Simulation summary

PET-OMat-S (machine-learned potential) gives HfZrRu2Co8 (space group P-4m2) a ΔE_mix vs. F4̄3m ZrRuCo₄ and F4̄3m HfRuCo₄ of -0.214 meV per atom.